Computed values

Formula & Symmetry & Case & Theory & Remark & Result \\
\hline
C2H2/Si(100)-p(2×2), clean surface with buckled dimers & - & intact molecule, surface coverage 0.85 nm^-2 & r2SCAN+rVV10 & some Bader basins are ill defined & Q_Bader(adsorbate), net -1.35 e \\
Si0.5Ge0.5(100) 2×1 with a single H bonded to each dimer atom & - & etch step Cl2(g) → Cl (on a further Si) + Cl (on a further Si), with the surface's Ge-Si and Ge-Si parted (the first reaction of Cl2 near the Ge-Ge back bond of (*Ge)2(*SiH)GeH), 1.22 nm² supercell & transition-state theory on HSE06-D3(BJ)//r2SCAN+rVV10 & r2SCAN+rVV10 missed its lab check on barriers; a lower path may exist; another bond may react more easily; one random arrangement of the alloy; the path was followed in a higher electronic state & log10(rate/s⁻¹) per free site, from the gas at 1 Torr and 25 °C -2.4; log10(rate/s⁻¹) per free site, from the gas at 1 Torr and 250 °C -0.2; log10(rate/s⁻¹) per free site, from the gas at 1 Torr and 600 °C 1.1; log10 of the unimolecular rate constant in s⁻¹ at 25 °C, adsorbed state to transition state 2.5; log10 of the unimolecular rate constant in s⁻¹ at 250 °C, adsorbed state to transition state 6.7; log10 of the unimolecular rate constant in s⁻¹ at 600 °C, adsorbed state to transition state 8.9 \\
the reaction Ru(C2H5)(CO)2* → Ru(CO)2* + C2H5* on Ru(10-15) & - & - & r2SCAN+rVV10//rev-vdW-DF2 & this method puts whole depositions too far uphill & reaction energy at infinite separation of the adsorbed species -0.08 eV \\
Al(CH3CH(CH2)CH3)2* on Al/Sc-terminated Al3Sc(111) & - & - & RPBE//rev-vdW-DF2 & the same calculation in rev-vdW-DF2 missed its lab check & formation energy relative to Al(s), CH4(g) and H2(g) 6.13 eV \\
monoclinic Al7BN8 & Cm & substitutional vanadium on the Al site, ordered alloy, Wyckoff position 4b, coordinated by 4 N at an average distance of 1.90 Å & HSE & this method missed its lab check & highest stable defect charge state 2 e \\
amorphous InGaZnO4 of low density (5.24 g/cm³) & - & In atom (bonded to 5 O; 3.00 Å from the defect) at an O vacancy holding one H (charge -1; as H on metal; the missing O was bonded to 2 Ga and 1 Zn; nearest metals Zn at 1.5 Å, Ga at 1.7 Å, Ga at 2.1 Å, In at 3.3 Å and In at 3.8 Å) & r²SCAN & such values missed their lab check, which had only other elements; a learned potential made the glass; metals trap two of the electrons, and in HSE06 such forms are almost never as stable as charge +1; the sign means little, as η is near 1 & ¹¹⁵In C_Q -243 MHz; electric field gradient asymmetry parameter 0.94 \\
bare Mo(110) & - & reaction Mo(C6H6)2 → C12H11Mo* + H* (by C-H scission) at a full inhibitor layer of aniline (bound by aniline → C6H6N* + ½ H2; 2.6 per nm²), 1.54 nm² cell & r2SCAN+rVV10 & an unconfirmed saddle; the inhibitors move aside, over an unknown barrier & r‡(C–H) for the reacting atoms 1.35 Å; r‡(H–Mo) for the reacting atoms 1.88 Å; r‡(C–Mo) for the reacting atoms 2.54 Å \\
CN adspecies on the Si termination of Mo3Si(110) & - & - & r2SCAN+rVV10//rev-vdW-DF2 & the same calculation in rev-vdW-DF2 missed its lab check & formation energy w.r.t. CH4(g) + NH3(g) + H2(g) 2.87 eV \\
S at the Σ9 (221)[1-10] symmetric tilt grain boundary in fcc Rh & - & one solute atom per 0.87 nm² & RPBE & only its sign in r2SCAN was checked against measurements & Rice-Wang embrittlement energy per solute atom, signed negative for embrittlers and positive for cohesion enhancers, solute not redistributed after cleavage -1.63 eV \\
bond cleavage in adsorbed HCO yielding CH* + O* on the Mo/Si termination of tetragonal MoSi2(110) & - & - & rev-vdW-DF2 & this method missed its lab check & activation energy (Ea) relative to the adsorbed reactant state 0.46 eV \\
L10 TiAl(111) with one adsorbed Cl atom per cell & - & 111 Å² surface cell & r2SCAN + Boltzmann transport & this method missed its lab check on pure metals & 1 - p (0 for a specular surface) 0.827; ⟨Δρ·d⟩ per surface, average over current directions, thick film 15.09 μΩ cm nm; dρ/d(1/t) per surface in the thick-film limit, J ∥ [1-10] 11.51 μΩ cm nm; dρ/d(1/t) per surface in the thick-film limit, J ∥ [11-2] 18.66 μΩ cm nm; defect cross-section for diffuse scattering 0.1 Å²; surface-defect resistivity increase times thickness, referred to the clean surface, per 1 nm⁻² of defects 0.02 μΩ cm nm \\
polar Pca2₁ HfO2 with cation-site fractions of 6.25% Ca and 6.25% Mo & - & 0 GPa, one Hf28Ca2Mo2O64 quasirandom supercell, spatially uniform +P to −P switching, cross-plane oxygen motion through Pbcm & DFT-LDA & not checked against measurements & transition-state energy for polarization switching, relative to the initial polar state 143.9 meV per formula unit; total energy change on polarization reversal with the dopant configuration frozen 1.8 meV per formula unit; spontaneous polarization Ps (half the switched charge along c) 67.2 μC cm⁻² \\
Mo_4 cluster on the clean NiAl(110) surface & - & lowest-energy structure found, unreacted with the surface & r2SCAN+rVV10 & this method missed its lab check & binding energy per atom relative to isolated adatoms (positive = bound) 1.47 eV; energy per metal atom referenced to the bulk phase of the metal 1.68 eV; binding energy per atom relative to free atoms (positive = bound) 4.30 eV; energy required to break up into separate 2- and 2-atom clusters on the surface 2.35 eV \\
first intermediate in the aqueous cleavage of the Si-Si bond of SiH2(OH)-Si(OH)3 (a cluster model of silicon) by water & - & 3 further explicit waters, in pure water, associative path; at this point: adduct & ωB97M-V/SMD//B3LYP-D4 & - & WBI of the Si–Si bond to the leaving group 0.85; IAO partial charge of the central Si 0.83 e; IAO charge on the leaving Si 1.45 e \\
unsupported (101) nanosheet comprising 2 cationic layers of t-HfO2 (P42/nmc) & - & indices referred to a 3.6 × 3.6 × 5.2 Å cell, in-plane lattice parameters optimized, as-cut areas used, clean surfaces & HSE06 on r2SCAN+rVV10 geometries & not checked against measurements; the film left that phase as it relaxed, and what it became depends on the search; the k-mesh can miss a band edge & E_vac − E_VBM averaged over both surfaces 8.55 eV; electron affinity χ (two-surface average) 2.18 eV; calculated band gap (counting any surface states) 6.37 eV \\
cubic diindium trioxide & - & Li_{In}, Wyckoff position 24d, 6 O neighbors, mean distance 2.19 Å, chemical potentials referenced to the elemental phases (Δμi = 0) & rev-vdW-DF2 with HSE06 band edges & not checked against measurements & formation energy with the Fermi level at midgap 2.95 eV; thermodynamically stable charge state at EF = E_VBM + Eg/2 0.00 e \\